Calculated properties

[GGA-PBE] ordered Sn0.2Si0.3Ge0.5 (No. 8), neutral vacant Si site (site 1 of 3), 30-atom supercell, elemental reference states: E_f = 0.67 eV
[r2SCAN+rVV10] ordered CdS0.5Se0.5 (No. 156), neutral antisite S on the Se sublattice, 36-atom supercell, elemental reference states (remark: doubtful: it includes the strain energy of another functional's geometry): E_f = -0.25 eV
[r2SCAN meta-GGA] Al3PAs2 (P3m1), neutral As-on-P antisite, 24-atom cell, from the pure elements (remark: doubtful: it includes the strain energy of another functional's geometry): E_f = 0.13 eV
[GGA-PBE] SnGeSi10 (Cm), neutral Ge interstitial, 36-atom cell, from the pure elements (remark: doubtful): E_f = 3.26 eV